Computed values

## pair of bare Cu(100) and, as its reference, amorphous SiO₂ with 4.1 OH/nm², initial uptake of tricarbonyl(trimethylenemethane)ruthenium with no inhibitor, partial pressure of the precursor: 10 Pa
transition-state theory on r²SCAN+rVV10 (no better than guessing on published processes) results
remark: this method missed its lab check on sticking probabilities; first steps on ideal surfaces, not a film's selectivity; one patch of a glass that a learned potential made; the limits are for a further step that takes 1 s or no time; the reference surface relaxed to a lower form; the slab has a lower form; this approach missed its lab check on selectivity; uptake on Cu(100) may be too high
lower limit of log10 of the uptake rate on Cu(100) over that on SiO2 (250 °C): 7.3
lower limit of log10 of the uptake rate on Cu(100) over that on SiO2 (350 °C): 6.8
upper limit of log10 of the uptake rate on Cu(100) over that on SiO2 (250 °C): 8.8
upper limit of log10 of the uptake rate on Cu(100) over that on SiO2 (350 °C): 10.1